DFT results

Crystal, Symmetry, Case, Method, Remark, Result
bare Si(100) slab with p(2×2) dimer buckling, -, "C atom (bonded to O and S, and to Si of the surface) of intact adsorbed COS, areal coverage of 0.85 per square nanometer", r2SCAN ΔSCF on r2SCAN+rVV10 geometries, "its lab check passed, but had no case like this; partly dissociated, with a bond stretched by over 18%; less sure, as electrons probably drifted into a level that the hole pulls down", carbon 1s ionisation energy referred to the adsorbate-free surface's vacuum level after calibration against a single measured line 291.37 eV
an adlayer of NO on Co/Si-terminated CoSi2(110), -, 1.21 nm² cell, rev-vdW-DF2, "the surface itself rearranges; at best metastable in rev-vdW-DF2; a forced packing, past saturation", "work function for an areal density of 13.2 adsorbates per nm² 5.97 eV; Δq_Bader per adsorbate (mean, negative for electron gain) at 13.2 nm⁻² -0.96 e"
"aqueous Si(GeH3)3-GeH3 + HF reaction (Si–Ge cleavage, SiGe cluster model)", -, "microsolvated by 3 extra waters, 1 mol/L etchant, associative route", LC-ωPBE-D3(BJ)/SMD//B3LYP-D4, "this method missed its lab check; the change with temperature is unreliable; rough, as its top isn't a saddle; ωB97M-V's barriers for Ge and SiGe are far above those from measured etch rates", log10 of the Eyring rate constant per bond (s⁻¹) at 80 °C and 1 M etchant -9.9
amorphous Ga-Zn oxide (Ga:Zn = 5:1), -, "Ga atom (neighbours O at 1.88, 1.93, 1.93 and 2.14 Å; H at 1.55 Å; nearest metal Ga at 2.88 Å; 1.55 Å from the defect) at an O vacancy holding one H (charge -1; as H on metal; the missing O was bonded to 3 Ga; nearest metals Ga at 1.6 Å, Ga at 1.8 Å, Ga at 2.1 Å, Ga at 3.4 Å and Ga at 3.4 Å)", DFT-r2SCAN, "not checked against measurements; a learned potential made the glass; metals trap two of the electrons, and in HSE06 such forms are almost never as stable as charge +1; without the cell's charged background, about 0.2 eV higher per unit of positive charge; with the core hole its sign may differ", "ΔEB(Ga 1s, initial state) with respect to the pristine-film Ga average -0.49 eV; initial-state Ga 1s core-level binding energy shift relative to the same atom in the defect-free structure -0.34 eV"
"HexSH adsorbed on TiN(111), with a full layer of NH in the places of the next N", -, "non-dissociative adsorption, θ = 0.68 nm⁻²", r2SCAN+rVV10, an idealized termination, "shortest hydrogen bond donated by surface N-H groups, H···S distance 2.67 Å"
B2Zr, No. 191, "shear displacement of 1/3[11-2-3] across the (01-11) slip plane, cut between adjacent atomic planes with a spacing of 1.45 Å", LDA on r2SCAN geometries, not checked against measurements, unstable SFE with out-of-plane relaxation only 4625 mJ/m²
wurtzite CdSe, -, substitutional Zr impurity at the Cd site, r2SCAN+rVV10 with HSE06 band edges, a further charge may be stable, most positive stable charge state 2 e; lower limit of the stable charge states 0.00 e
"polar orthorhombic (space group No. 29, Pca2_1) ZrO2 containing Mo on 6.25% of cation sites and compensating cation-site vacancies on 3.12% of cation sites", -, "zero stress, single Zr29Mo2O64 SQS, lowest-energy unconstrained switching path found, 32 f.u. reversed", DFT-PBEsol, not checked against measurements, activation barrier for ferroelectric switching 21.5 meV per formula unit
aqueous-phase scission of the silicon–nitrogen bond in Si(CH3)2(NH2)-NHSiH3 (a molecular model for SiCN) by the OH⁻ ion, -, "microsolvated by 3 extra waters, 1 mol/L etchant, associative route", ωB97M-V/SMD//B3LYP-D4, this method missed its lab check; the change with temperature is unreliable; ωB97M-V's Si-N barriers are far below those from measured etch rates, Gibbs free energy barrier at 80 °C (largest rise from the reactants or any preceding minimum) 97.6 kJ/mol; log10 of the Eyring rate constant per bond (s⁻¹) at 80 °C and 1 M etchant -1.6
intermediate in the aqueous cleavage of the Ge-H bond of Ge(GeH3)F2-H (a cluster model of germanium) by HF, -, "3 further explicit waters, etchant at 1 mol/L, associative path; at this point: adduct", ωB97M-V/SMD//B3LYP-D4, -, WBI of the Ge–H bond to the leaving group 0.91; IAO net charge q(Ge) of the central atom 1.15 e; IAO partial charge of the leaving hydrogen atom -0.10 e
"freestanding HfO2 membrane with (001) faces and 6 cation layers, derived from the monoclinic P21/c polymorph", -, "2×1 cell, bare, doped with 1 Ti for Hf per 53 Å² cell, dopants in the outermost cation layer", PBEsol on r2SCAN+rVV10 geometries, the same calculation in r2SCAN+rVV10 missed its lab check, Ti seg. energy vs. mid-film position (favorable when negative) -0.567 eV per Ti
amorphous indium-zinc oxide (1:1 In:Zn), -, "O atom (bonded to 3 In and 1 Zn; 3.35 Å from the defect) at interstitial H (charge +1; as a hydroxyl; nearest metals In at 2.5 Å, In at 2.6 Å, In at 2.9 Å, In at 3.2 Å and Zn at 3.2 Å)", DFT-r2SCAN, "not checked against measurements; a learned potential made the glass; includes a lasting rearrangement of the glass; without the cell's charged background, about 0.2 eV higher per unit of positive charge; with the core hole its sign may differ", "ΔEB(O 1s, initial state) with respect to the pristine-film O average 0.21 eV; initial-state O 1s core-level binding energy shift relative to the same atom in the defect-free structure -0.03 eV"
MoO2Cl2 on Mo(110) with 3.6 preadsorbed C2H5 per nm², -, surface cell area 1.12 nm², rev-vdW-DF2, it may split as it lands, adsorbate net charge from Bader charge analysis -2.26 e; work-function difference between the surface with and without the adsorbate 0.89 eV; highest harmonic vibrational frequency of the adsorbate 502 1/cm
copper atom replacing aluminum at the Σ3 [1-10](112) symmetric tilt grain boundary in RhAl of CsCl type, -, A = 0.87 nm² per solute, DFT-PBEsol, not checked against measurements, "E_seg at the most stable segregation site, relative to a substitutional site in bulk RhAl (negative if bound) -0.09 eV"
"model native oxide of W: a-WO3, 4.1 OH nm⁻²", -, "reaction HfCp2Cl2 → Hf(C5H5)2Cl* + Cl* (HfCp2Cl2 = dichlorobis(cyclopentadienyl)hafnium), lateral cell area 1.46 nm², under 10 Pa of gas", transition-state theory on HSE06-D3(BJ)//r2SCAN+rVV10, "r2SCAN+rVV10 missed its lab check on sticking probabilities; a lower path may exist; one patch of a glass that a learned potential made; the product can fall back, so it assumes a further step that takes 1 s; with estimated vibrations", "log10 of the net rate per site in s⁻¹ at 150 °C, ignoring competing reactions -2.5; log10 of the net rate per site in s⁻¹ at 250 °C, ignoring competing reactions -4.8; log10 of the net rate per site in s⁻¹ at 350 °C, ignoring competing reactions -6.5; log10 of the net rate per site in s⁻¹ at 450 °C, ignoring competing reactions -7.7"
monoclinic HfO2, P21/c, "Cu on Hf's site, charge -3, atom: O with 2 Hf at 1.95 to 2.02 Å and 1 Cu at 1.97 Å, 2.0 Å from the defect", HSE06 ΔSCF on r2SCAN geometries, such values missed their lab check, O 1s core-level shift relative to the same site in the perfect crystal -1.12 eV; O 1s XPS chemical shift vs. the mean of all oxygen sites in the defect-free crystal -1.38 eV
Al5Mo, No. 167, "vacancies created by randomly removing Al atoms, 6.2 defects per 100 lattice sites, i.e. 8% of the Al sublattice", DFT-PBEsol, many defects may have changed form on relaxing, typical Mo–Mo nearest-neighbor distance 4.79 Å; typical nearest-neighbor distance from Mo to Al 2.64 Å; typical Al–Al nearest-neighbor distance 2.66 Å
Si dangling bond with two Si and one O back bonds near the Si(001)/HfSiO4 interface, -, "0.6 Å into the Si from interface 2, the lower (001) face of Si against HfSiO4, total charge 0, reaction: Si• + HF → Si-F + H", RPBE, "one path at one site in one model; the released atom ends up bonded, not free; not checked against measurements", "energy difference between final and initial states, E_f − Ei -0.54 eV"
tmeda adsorbed on Si-terminated NiSi2(111), -, tmeda: tetramethylethylenediamine, detailed balance with unit sticking on rev-vdW-DF2, this method missed its lab check on binding energies, log10(k_des/s⁻¹) at 200 °C 4.1; log10(k_des/s⁻¹) at 300 °C 6.7; log10(k_des/s⁻¹) at 400 °C 8.4
"amorphous mixed oxide of indium, gallium and zinc in the atomic proportions 2:3:1", -, "O atom (bonded to 1 In and 2 Ga; to 1 In, 2 Ga and 1 Zn without the defect; 3.48 Å from the defect) at interstitial H (charge +1; as a hydroxyl; nearest metals Ga at 2.4 Å, Ga at 2.5 Å, Ga at 2.8 Å, Ga at 2.8 Å and In at 3.2 Å)", DFT-r2SCAN, "not checked against measurements; a learned potential made the glass; without the cell's charged background, about 0.2 eV higher per unit of positive charge; with the core hole its sign may differ", "ΔEB(O 1s, initial state) with respect to the pristine-film O average 0.43 eV; initial-state O 1s core-level binding energy shift relative to the same atom in the defect-free structure 0.04 eV"
"amorphous mixed oxide of indium, gallium and zinc in the atomic proportions 3:1:2", -, "H atom (neighbours In at 1.80 Å (which has 3 O), In at 2.10 Å (5 O); nearest O at 2.67 and 2.69 Å) at an O vacancy holding two H (charge 0; as two H on metals; the missing O was bonded to 2 In and 1 Ga; nearest metals In at 1.8 Å, Ga at 2.1 Å, In at 2.4 Å, Ga at 3.1 Å and Zn at 3.4 Å)", HSE06 on r2SCAN geometries, "such values missed their lab check, which had only other elements; a learned potential made the glass; includes a lasting rearrangement of the glass", ²H quadrupole coupling C_Q (eQV_zz/h) 0.060 MHz; asymmetry parameter of the nuclear quadrupole interaction 0.19
H-covered GaN(0001)-2×2 with N adatoms, -, "neutral Ca atom on Ga's site, 1.05 nm² cell", r2SCAN+rVV10, this method missed its lab check; the polar slab has an unscreened field, segregation energy from the fifth atomic layer to the top atomic layer (a site that bears an adatom) (negative if favourable) -2.42 eV; ΔE_seg from the 5th to the 3rd atomic layer (negative favours segregation) -1.60 eV
an isolated pair of neutral Tc and Pb atoms, -, "lowest electronic state found, spin-unrestricted", scalar-relativistic MP2, unlike r2SCAN's, excess of α over β electrons at an interatomic distance of 1.6 Å 1
gas-phase dissociative ionization e⁻ + B(OMe)2 → B(OMe)⁺ + OCH3 + 2 e⁻, -, -, B2GP-PLYP-D3(BJ)//ωB97X-D3(BJ), not checked against measurements, reaction threshold energy from thermochemistry at 0 K 12.51 eV